formula; symmetry; case; theory; remark; result
SnSi3C4; P3m1; (11-20) surface, 8.0 Å film; HSE06@PBE; -; theoretical Eg 1.04 eV
PbSnS2; P4/mmm, #123; -; PBE0; doubtful: it includes the strain energy of another functional's geometry; enthalpy of mixing ΔH_mix from the Fm-3m end members PbS and SnS 16.91 meV atom⁻¹
HfWO4; P4/mmm; -; DFT (PBE); -; density of electronic states g(E) within roughly 0.2 eV on either side of the Fermi level 0.750 states/eV per atom
Ti3Hf3O; Cm, #8; -; LAK; -; density of electronic states g(E) within roughly 0.4 eV on either side of the Fermi level 0.663 states/eV per atom
Cu2Ni; I4/mmm, #139; -; SevenNet-l3i5 (machine-learned potential); -; atomic volume 11.4 Å³/atom
RhLi4H4; I4/m, #87; O_{H}, 1 in 16; DFT (PBE); -; density of electronic states g(E) within roughly 0.4 eV on either side of the Fermi level 0.134 states/eV per atom
Li5NaCl4Br2; C2/m, #12; -; DFT (LDA); -; "hole effective mass mh* harmonically averaged over directions 1.039 m₀; enthalpy of mixing ΔH_mix from the Immm end members Li3Cl2Br and Na3Cl2Br 8.918 meV atom⁻¹"
orthorhombic iron tetraboride; -; -; DFT (LDA); doubtful: it includes the strain energy of another functional's geometry; ΔHf -0.27 eV/atom
Ga4Al2N3P3; P3m1; S substituting for P (site 1 of 3), 1 in 9; DFT (PBEsol); doubtful; "total spin magnetic moment of the cell 0.002 μ_B; largest atomic spin magnetic moment 0.000 μ_B"
SnTiO4(010); Cmmm, #65; 6.7 Å film; rigid-ion Morse (force field); -; surface energy σ 1.70 J/m2
TaHfC2(110); P4/mmm, #123; 9.0 Å film; optB88-vdW; -; work function φ 3.74 eV
Ga2PAs; Cm, #8; neutral H_{i}, under -0.75% of biaxial strain in the (11-20) plane ({110} on the underlying cubic axes), 36-atom cell, from the pure elements; PW91; doubtful: it includes the strain energy of another functional's geometry; formation energy E_f 2.07 eV